At the r2SCAN+D3(BJ)-ATM level, NaLi2Se2S7 (Imm2, orthorhombic) shows an energy of formation of -0.6 eV per atom. At the HSE06 level, Y4BNS2 (P2/m, monoclinic) shows an energy of formation of -1.7 eV per atom.